First-principles data

- Sr₃V₂MoGe₃ (space group #51): r2SCAN meta-GGA average volume per atom 23.6 Å³/atom
- alpha-rubidium azide, spin polarization neglected: r2SCAN meta-GGA average volume per atom 18.6 Å³/atom
- InNbO₃ (space group #227): r2SCAN meta-GGA average volume per atom 14.8 Å³/atom
- Si₁₄Bi₁₅Se₆ (space group #8), spin polarization neglected: r²SCAN+rVV10 average volume per atom 29.2 Å³/atom